Calculated properties

Within PET-MAD-S 1.6 (machine-learned potential), NaCdIrH6 (F-43m) is found to have a formation energy per atom of -0.24 eV per atom. MgBeGe2P4 (I-4) was studied in PBEsol+D3, where its formation energy per atom equals -0.27 eV per atom. Zr3Pd4Bi2As2 (I-42m) was studied in r2SCAN+SOC, where its V/N equals 22.2 Å^3/atom. trigonal Se (P3_121) (+3% isotropic strain within the (0001) plane) was studied in r2SCAN+rVV10, where its E_strained − E_unstrained equals 2.378 meV atom⁻¹ and its average in-plane stress (σ_xx + σ_yy)/2 (tensile > 0) equals 0.546 GPa. Within MS0, InGaY4N6 (Cm) (remark: doubtful: it includes the strain energy of another functional's geometry) is found to have a formation energy per atom of -1.14 eV per atom. HfTeH2 (R-3m) was studied in r2SCAN+rVV10 (remark: doubtful: the gap is so narrow that the bands may be inverted), where its directional harmonic mean hole mass ⟨1/m_h*⟩⁻¹ equals 0.287 m_e. Within GGA-PBEsol, ferroelectric orthorhombic ZrO2 is found to have a formation energy per atom of -3.51 eV per atom. In experiments on ZrO2 (monoclinic, P21/c), the formation enthalpy is -261.5 kcal/mol (298 K). Within HSE, ZrGeO4 (Cmmm) (at 4 GPa) is found to have a calculated bandgap of 3.20 eV. Within r²SCAN, MoNb2CN2 (I4/mmm) is found to have a formation energy per atom of -0.74 eV per atom. ZnSiN2 (I-42d) was studied in PET-MAD-S 1.6 (machine-learned potential) (remark: without LO-TO splitting), where its top zone-centre optical mode equals 878 cm-1. BeCd3Te3S (Cm) was studied in B1WC, where its calculated bandgap equals 1.80 eV. Within PET-OMAD-S+D3(BJ) (machine-learned potential), MgHgPb2As3P (P1) is found to have a bulk modulus B_0 of 49 GPa.